DFT results

Formula, Symmetry, Case, Theory, Remark, Pairwise interaction energy ΔE_int (positive = repulsive) [eV]
Zn8CS7, Cm, close pair, CHGNet 0.3.0 (machine-learned potential), -, 0.189
CdHf5Si4, "P4/m, #83", middle pair, hybrid DFT (HSE06), doubtful: it includes the strain energy of another functional's geometry, -0.223